Computed values

According to PET-MAD (a learned potential), the Cu Σ11(113) grain boundary with O at interstitial site 1 and C substituted at the loose site (2-fold supercell) has a GB segregation energy E_seg per defect of -0.332 eV, a γGB of -0.155 J/m^2 and an excess volume of 0.840 Å. At the the mean of r2SCAN and BEEF-vdW level, atomic oxygen on a -3% strained Hf(0001) surface shows an O adatom adsorption energy (1/4 ML) of -6.12 eV, an incremental adsorption energy of O from 1/4 to 1/2 ML coverage of -5.87 eV, an O adsorption energy (θ = 1/2 → 1 ML) of -5.11 eV, a surface-normal vibrational wavenumber of O at 1/4 ML of 455 cm⁻¹ and a layer inversion energy for the two outermost layers under adsorbed oxygen of 0.00 eV atom⁻¹. At the PET-MAD (a learned potential) level, the O-covered Al–Mo–Al(111) surface under a strain of +8% shows an O adatom adsorption energy (1/4 ML) of -5.36 eV, an incremental adsorption energy of O from 1/4 to 1/2 ML coverage of -5.52 eV, an O adsorption energy (θ = 1/2 → 1 ML) of -6.18 eV and a surface-normal vibrational wavenumber of O at 1/4 ML of 294 cm⁻¹. At the PET-MAD (a learned potential) level, B migration along the Si⁰–Si²⁺–O path at the Si(001)/SiO2 interface (model B, entry 69, Si–Si bond length 2.34 Å, Si–O–Si bond angle 168°) shows a reaction energy ΔE for the diffusion step of -0.518 eV and a diffusion barrier of 2.06 eV.